[LAK on r2SCAN geometries] amorphous InGaZnO₄, O atom (bonded to 1 In and 2 Ga; 3.04 Å from the defect) at interstitial H (charge -1; as a hydroxyl; nearest metals Ga at 2.4 Å, Ga at 2.6 Å, Zn at 2.9 Å, In at 2.9 Å and Zn at 3.0 Å) (remark: such values missed their lab check; a learned potential made the glass; it may ionize in a larger cell; metals trap two of the electrons, and in HSE06 such forms are almost never as stable as charge +1; includes a lasting rearrangement of the glass): quadrupole coupling C_Q of ¹⁷O = 4.78 MHz
[ωB97M-V//ωB97X-D3(BJ)] the gas-phase dissociation Mo(NtBu)2(NH2)⁻ → Mo(NtBu)(NH2)⁻ + NtBu (remark: not checked against measurements): dissociation energy at 0 K = 4.98 eV
[ωB97X-D3(BJ)] gaseous SnCl3(dmae)⁺, doublet, rearranged, cation of: trichloro(2-dimethylaminoethoxo)tin: zero-point energy = 4.024 eV
[scalar-relativistic ωB97M-V] Mg–Rb pair (neutral atoms, isolated), lowest electronic state found, head-on collision, by centre-of-mass energy (remark: not checked against measurements): distance of closest approach (at 1000 eV) = 0.4882 Å, distance of closest approach (at 3000 eV) = 0.3181 Å